| Compound | Case | Method | Remark | Result |
|---|---|---|---|---|
| amorphous InGaZnO4 of low density (4.75 g/cm³) | O atom (neighbours Ga at 1.81 Å (which has 3 O), Ga at 1.91 Å (4 O), In at 2.22 Å (5 O); 3.14 Å from the defect) at an O vacancy (charge +2; the missing O was bonded to 1 In and 1 Ga; nearest metals In at 2.4 Å, Ga at 2.5 Å, In at 3.0 Å, Ga at 3.3 Å and Zn at 3.3 Å), 1 eV broadening, energy scale calibrated to ZnO's measured peak | LAK with a full core hole on r²SCAN geometries | not checked against measurements; a learned potential made the glass; includes a lasting rearrangement of the glass | peak cross-section of the O K-edge absorption (1st of 4 peaks) 1.35 Mb; peak cross-section of the O K-edge absorption (2nd of 4 peaks) 0.60 Mb; peak cross-section of the O K-edge absorption (3rd of 4 peaks) 0.70 Mb; peak cross-section of the O K-edge absorption (4th of 4 peaks) 0.48 Mb |
| amorphous GaZnO_x (Ga/Zn = 1/5) | O atom (neighbours Ga at 1.89 Å (which has 4 O), Zn at 1.92 Å (3 O), Zn at 2.15 Å (4 O), Zn at 2.25 Å (5 O)), defect-free quenched configuration #3, spectral broadening 1 eV, measured ZnO peak used as the energy calibration standard | r²SCAN with half a core hole | not checked against measurements; a learned potential made the glass | peak cross-section of the O K-edge absorption (the only peak) 1.17 Mb |